First-principles data

Task: estimate the r2SCAN ΔSCF on r2SCAN+rVV10 geometries result for an O atom (bonded to C, and to Zr of the surface; O-C 1.27 Å, O-surface Zr 2.20 Å) of intact adsorbed Mo(CO)6 on clean monoclinic ZrO2(-111) surface (coverage 0.75 per nm²) (remark: its lab check passed, but had no case like this).
Answer: O 1s BE (vs. E_vac of the adsorbate-free surface, one-point calibration to experiment) 536.19 eV, O 1s CLS relative to the substrate component 1.04 eV, initial-state contribution to the substrate-referenced oxygen 1s binding-energy shift 0.35 eV and final-state term of ΔE_B(O 1s) relative to the substrate peak 0.69 eV

Task: estimate the PBEsol ΔSCF on r2SCAN+rVV10 geometries result for an O atom (in a molecule with no bond to the surface; bonded to H and P; donating an H bond to O) of intact adsorbed BuPO3H2 on amorphous SiO2 with 4.1 OH groups/nm² (coverage 0.69 per nm²) (remark: its lab check passed, but had no case like this; one small patch, and a learned potential made the glass; the surface is metastable, as it has a lower form).
Answer: O 1s BE (vs. E_vac of the adsorbate-free surface, one-point calibration to experiment) 538.74 eV and O 1s CLS relative to the substrate component 0.58 eV

Q: What does r2SCAN ΔSCF on r2SCAN+rVV10 geometries give for an O atom (in OH; bonded to H, and to 3 Cu of the surface) of reacted H2O2 (split into 2 × OH (on Cu)) on bare Cu(111) slab (coverage 1.14 per nm²) (remark: other products may be lower)?
A: The O 1s core-level binding energy relative to E_F (calibrated against one experimental peak) is 531.15 eV.

Q: What does r2SCAN ΔSCF on r2SCAN+rVV10 geometries give for an O atom (bonded to H and C, and to Ti of the surface; donating an H bond to O) of intact adsorbed acetylacetone (enol) on bare TiN(100) surface (coverage 0.86 per nm²) (remark: its lab check passed, but had no case like this)?
A: The O 1s core-level binding energy relative to E_F (calibrated against one experimental peak) is 532.77 eV.

Task: estimate the PBEsol ΔSCF on r2SCAN+rVV10 geometries result for a surface O atom (bonded to 3 Sn; 3.3 Å below the surface's top heavy atom; one of 6 alike) of rutile SnO2 (110) surface after fluorination (4.7 × 10¹⁴ terminal and 4.7 × 10¹⁴ bridging F atoms/cm²) (remark: its lab check passed, but had no case like this).
Answer: O 1s core-electron binding energy (CEBE) relative to vacuum after calibration to a single measured line 538.82 eV and O 1s CLS relative to the substrate component 0.30 eV

Q: What does HSE06 ΔSCF on r2SCAN+rVV10 geometries give for a surface O atom (bonded to 5 Al; 2.1 Å below the adsorbate-free surface's top heavy atom; one of 3 alike) beside reacted SiMeCl3 (split into CH3Cl2Si (on Al and O) and Cl (on Al)) on pristine α-Al2O3(0001) (coverage 0.73 per nm²) (remark: its lab check passed, but had no case like this; other products may be lower)?
A: The O 1s BE (vs. E_vac of the adsorbate-free surface, one-point calibration to experiment) is 535.85 eV and the O 1s CLS relative to the substrate component is 0.61 eV.

Task: estimate the HSE06 ΔSCF on r2SCAN+rVV10 geometries result for an O atom (in C4H10O3P; bonded to H and P; donating an H bond to O) of reacted BuPO3H2 (split into C4H10O3P (on Hf) and H (on O)) on hydroxylated monoclinic HfO2(-111), with 2.3 terminal OH and 2.3 bridging OH per nm² (coverage 0.76 per nm²) (remark: its lab check passed, but had no case like this; other products may be lower).
Answer: O 1s BE (vs. E_vac of the adsorbate-free surface, one-point calibration to experiment) 537.81 eV and O 1s CLS relative to the substrate component 2.62 eV

Task: estimate the r2SCAN ΔSCF on r2SCAN+rVV10 geometries result for a surface O atom (bonded to 3 La, and to Hf of the adsorbate; 0.5 Å above the adsorbate-free surface's top heavy atom) beside the adsorbed product of the step HfCl4 → HfCl3* + Cl* on clean hexagonal La2O3(0001) (coverage 0.83 per nm²) (remark: its lab check passed, but had no case like this; the product may have lower forms; a little less sure, as it converged slowly).
Answer: O 1s BE (vs. E_vac of the adsorbate-free surface, one-point calibration to experiment) 534.18 eV

Task: estimate the RPBE ΔSCF on r2SCAN+rVV10 geometries result for an O atom (in OH; bonded to H, and to Si of the surface; donating an H bond to O) of reacted EtCOOH (split into C3H5O (on Ni and Si) and OH (on Si)) on bare NiSi(010), in the setting Pnma, whose b is the shortest axis (coverage 0.89 per nm²) (remark: its lab check passed, but had no case like this; the thin slab distorts; the surface is metastable, as it has a lower form; other products may be lower).
Answer: O 1s core-level binding energy relative to E_F (calibrated against one experimental peak) 531.23 eV

Task: estimate the r2SCAN ΔSCF on r2SCAN+rVV10 geometries result for a surface O atom (bonded to H and In, and to Al of the adsorbate; 0.3 Å above the adsorbate-free surface's top heavy atom) beside the adsorbed product of the step O-AlMe2* + H2O → O-AlMe(OH)* + CH4 (earlier: AlMe3 monomer binds at O-H and loses Me as CH4) on amorphous InGaZnO4 with 6.9 OH groups/nm² (coverage 0.86 per nm²) (remark: its lab check passed, but had no case like this; one small patch, and a learned potential made the glass; the surface is metastable, as it has a lower form; the product may have lower forms).
Answer: O 1s BE (vs. E_vac of the adsorbate-free surface, one-point calibration to experiment) 536.99 eV, O 1s CLS relative to the substrate component 2.45 eV, initial-state contribution to the substrate-referenced oxygen 1s binding-energy shift 0.64 eV and final-state term of ΔE_B(O 1s) relative to the substrate peak 1.81 eV

Q: What does RPBE ΔSCF on r2SCAN+rVV10 geometries give for an O atom (bonded to 2 Si of the surface) of adsorbed atomic O on Si-terminated bare CoSi2(111) surface (outermost trilayer Si-Co-Si) (coverage 0.91 per nm²) (remark: its lab check passed, but had no case like this; a bond of the surface opens)?
A: The O 1s core-level binding energy relative to E_F (calibrated against one experimental peak) is 530.28 eV.

Q: What does PBEsol ΔSCF on r2SCAN+rVV10 geometries give for a surface O atom (bonded to H, and to Si of the adsorbate; donating an H bond to O; 0.8 Å above the adsorbate-free surface's top heavy atom) beside intact adsorbed SiCl4 on hydroxylated MgO(111), with 13.1 bridging OH per nm² (coverage 1.09 per nm²) (remark: its lab check passed, but had no case like this; a bond of the surface opens)?
A: The O 1s BE (vs. E_vac of the adsorbate-free surface, one-point calibration to experiment) is 535.29 eV and the O 1s CLS relative to the substrate component is 2.93 eV.